According to r2SCAN+rVV10, Cs2AsTe3 [P2_1/c] has a density of 4.76 g/cm³, an energy above competing phases of 6 meV/atom and a cohesive energy of 2.79 eV/atom.
At the r²SCAN level, SrYCuTe3 [Cmcm] shows an electronic permittivity by r2SCAN of 8.23.
According to r2SCAN+U, Ti2GeO6 [Ibam] has a volume of 17 Å³ per atom.
At the r2SCAN+rVV10 level, zinc-blende CdSe shows a binding energy of a hydrogen-like donor of 13.6 meV, an orbital radius of a hydrogen-like donor of 53.4 Å and a static permittivity that screens a point charge of 9.9.
At the r2SCAN+rVV10 level, the (011) surface of La2Mo2O9 [P1] shows a surface energy of 0.8 J/m².
At the r²SCAN level, a (10-10)-oriented Ti4GaN2 surface [P6_3/mmc] shows a work function of 3.8 eV.
According to r2SCAN+rVV10, antiperovskite Sc3InC has a magnetic moment of 0.0 μB per atom.
According to PBEsol, LiFeP [P4/nmm] has a formation energy of -0.7 eV per atom.